Calculated properties

A neutral N atom on P's site in clean GaP (110) (cell cross-section 1.25 nm² parallel to the surface) was studied in HSE06-D3(BJ)//r2SCAN+rVV10 (remark: r2SCAN+rVV10 missed its lab check), where its E_seg (layer 6 → top layer), negative if favorable equals -0.35 eV, its segregation energy from the sixth atomic layer to the second atomic layer, negative if favourable equals -0.31 eV, its E_seg(6→3), negative = favourable equals 0.07 eV and its fourth-layer segregation energy, referenced to the sixth layer, negative if favourable equals -0.03 eV.